unsupported (001) nanosheet comprising 6 cationic layers of orthorhombic Pca21-Hf0.5Zr0.5O2, polar axis c, Hf and Zr in alternate planes, with 1 × (O replaced by NH) on each face per 26 Å² cell, faces named by its polarization as cut; r²SCAN+rVV10 (remark: not checked against measurements; the film left that phase as it relaxed, and what it became depends on the search); area-normalized excess energy ΔE/2A (average of both faces, relative to the crystal and free NH3 and H2O at 0 K): 2.466 J m⁻²; energy with respect to the bulk monoclinic (P21/c) phase and isolated NH3 and H2O molecules at 0 K: 717.6 meV per cation
unsupported (001) nanosheet comprising 6 cationic layers of orthorhombic Pca21-HfO2, polar axis: c, positive face: 2 F⁻ added per cell, negative face: 2 × (O → F) per cell, cell area: 26 Å², face labels: by as-cut polarization; HSE06 on r²SCAN+rVV10 geometries (remark: not checked against measurements; the film left that phase as it relaxed, and what it became depends on the search); area-normalized excess energy ΔE/2A (average of both faces, relative to the crystal and free HF and H2O at 0 K): -0.261 J m⁻²; energy with respect to the bulk monoclinic (P21/c) phase and isolated HF and H2O molecules at 0 K: 1.4 meV per cation; vacuum level on the side the polarization points toward minus that on the opposite side: 0.00 eV
unsupported (011) nanosheet comprising 8 cationic layers of orthorhombic Pca21-ZrO2, polar axis along c, under -1.5% biaxial strain, clean surfaces labeled by the as-cut polarization; PBEsol on r²SCAN+rVV10 geometries (remark: not checked against measurements; the film left that phase as it relaxed, and what it became depends on the search); slab excess energy over the equally strained bulk, divided by the combined area of both faces: 1.147 J m⁻²; energy relative to the unstrained bulk monoclinic (P21/c) phase: 391.5 meV per cation; vacuum level on the side the polarization points toward minus that on the opposite side: 0.00 eV